Simulation summary

Formula & Symmetry & Functional & Electronic permittivity by r2SCAN \\
\hline
Sr3Zr2O7 & Ccce, No. 68 & DFT (r2SCAN) & 4.00 \\
Rb3AuGe4 & Pmmn & DFT (r2SCAN) & 8.09 \\